MACE-MPA-0 (machine-learned potential) gives PbHg2SeTe2 [I4/mmm] (remark: without LO-TO splitting) a top zone-centre optical mode of 77 cm^-1.
DFT (PBEsol) gives Nb2NiTa3 [Cmmm] a mean atomic volume of 16 Å³/atom.